Simulation summary

| Formula | Symmetry | Functional | Remark | net magnetic moment μ [μ_B/atom] |
|---|---|---|---|---|
| AlLuO₆W | P312, No. 149 | r2SCAN+rVV10 | - | 0.00 |
| B2 AlSc | Pm-3m, No. 221 | GGA-PBEsol | - | 0.00 |
| Cl₆Cs₂Hf | P6₃mc, No. 186 | r²SCAN | - | 0.00 |
| CaLi₂ | Fd-3m, No. 227 | r²SCAN | - | 0.00 |
| MgZn(SeCN)4 | P1 | r²SCAN | - | 0.00 |
| Ca₄SnTe₅ | I4/m, No. 87 | r²SCAN | - | 0.00 |
| LaRhGe | Pnma | r²SCAN | - | 0.00 |
| CuNbBr3Cl3 | R3 | r²SCAN | - | 0.00 |
| O₂PTi₃ | P-3m1, No. 164 | r²SCAN | - | 0.00 |
| CoTe₂ | P-3m1, No. 164 | GGA-PBEsol | - | 0.00 |
| Na₃Tl₄Tm | Im-3m, No. 229 | r²SCAN | 4f moments left out | 0.00 |
| CdMg₂Pb₂Pd₅ | I4/m, No. 87 | r²SCAN | - | 0.00 |